Calculated properties

formula  system  method  remark  result
gaseous ZnHF  name: fluorohydridozinc  binary-encounter-Bethe (BEB) theory on G0W0 levels//ωB97X-D3(BJ)  this method missed its lab check  peak value of the total electron ionisation cross-section Q_ion 4.69 Å²
gaseous SiMe3(iBu)  name: isobutyltrimethylsilane  binary-encounter-Bethe (BEB) theory on Hartree-Fock orbitals with an ωB97M-V threshold  this method missed its lab check  peak value of the total electron ionisation cross-section Q_ion 22.6 Å²
gaseous Hdmae  name: 2-dimethylaminoethanol  binary-encounter-Bethe (BEB) theory on G0W0 levels//ωB97X-D3(BJ)  this method missed its lab check  peak value of the total electron ionisation cross-section Q_ion 15.8 Å²
gaseous PtMe2(PMe3)  name: dimethyl(trimethylphosphine)platinum  binary-encounter-Bethe (BEB) theory on G0W0 levels//ωB97X-D3(BJ)  not checked against measurements  peak value of the total electron ionisation cross-section Q_ion 29.6 Å²; electron impact energy at maximum σ_ion 68 eV
gaseous As(iPr)Cl2  name: dichloro(isopropyl)arsine  binary-encounter-Bethe (BEB) theory on Hartree-Fock orbitals with an ωB97M-V threshold  this method missed its lab check  peak value of the total electron ionisation cross-section Q_ion 17.4 Å²
gaseous BMe2(StBu)  name: (tert-butanethiolato)dimethylborane  binary-encounter-Bethe (BEB) theory on Hartree-Fock orbitals with an ωB97M-V threshold  this method missed its lab check  peak value of the total electron ionisation cross-section Q_ion 21.7 Å²
gaseous SbMe2(SMe)  name: (methanethiolato)dimethylantimony  binary-encounter-Bethe (BEB) theory on G0W0 levels//ωB97X-D3(BJ)  this method missed its lab check  peak value of the total electron ionisation cross-section Q_ion 19.2 Å²
gaseous TeHCl  name: chlorohydridotellurium  binary-encounter-Bethe (BEB) theory on G0W0 levels//ωB97X-D3(BJ)  this method missed its lab check  peak value of the total electron ionisation cross-section Q_ion 9.41 Å²
gaseous PPhCl2  name: dichloro(phenyl)phosphine  binary-encounter-Bethe (BEB) theory on Hartree-Fock orbitals with an ωB97M-V threshold  this method missed its lab check  peak value of the total electron ionisation cross-section Q_ion 21.3 Å²
gaseous Mo(NtBu)  name: (tert-butylimido)molybdenum  binary-encounter-Bethe (BEB) theory on G0W0 levels//ωB97X-D3(BJ)  not checked against measurements; a ground state's spin is unsure  peak value of the total electron ionisation cross-section Q_ion 21.1 Å²; electron impact energy at maximum σ_ion 66 eV
gaseous Ge(OH)4  name: tetrahydroxygermane  binary-encounter-Bethe (BEB) theory on Hartree-Fock orbitals with an ωB97M-V threshold  this method missed its lab check  peak value of the total electron ionisation cross-section Q_ion 9.46 Å²
gaseous GeMe3(OCH2CF3)  name: trimethyl(2,2,2-trifluoroethoxy)germane  binary-encounter-Bethe (BEB) theory on Hartree-Fock orbitals with an ωB97M-V threshold  this method missed its lab check  peak value of the total electron ionisation cross-section Q_ion 18.9 Å²